{"compound": "interstitial H near the interface of amorphous Al2O3 on bixbyite In2O3(001)", "system": "0.4 Å into the amorphous Al2O3 from interface 2, bonded to 1 O at charge +1, bonded to 1 In at charge -1", "method": "TASK", "remark": "one site in one model; one charge is only metastable; the same calculation in HSE06 missed its lab check", "transition level above valence band of bixbyite In2O3 (+1/-1) [eV]": 3.68}